Within PBEsol, cubic Rb3P6N11 (space group P4132) is found to have a formation energy from the elements of -0.72 eV atom⁻¹.
Within r2SCAN+rVV10, triclinic CsInSb3As (space group P1) is found to have a formation energy from the elements of -0.31 eV atom⁻¹.
monoclinic Te2Se (space group P21/c) was studied in r2SCAN, where its formation energy from the elements equals 0.01 eV atom⁻¹.
Within r2SCAN, HfTaC2 (space group R-3m) is found to have a formation energy from the elements of -0.94 eV atom⁻¹.